Calculated properties

Task: estimate the r²SCAN result for IrCuZnGa in F4̄3m, #216.
Answer: calculated band gap with spin-orbit coupling 0.00 eV

Q: What does r²SCAN give for Ta₆CrRu in I4/mmm, #139?
A: The calculated band gap with spin-orbit coupling is 0.00 eV.